Calculated properties

Q: What does r2SCAN meta-GGA give for the (010) surface plane of La3Au2Si4 (C2/m, monoclinic) (d_slab = 8.5 Å)?
A: The work function is 3.4 eV.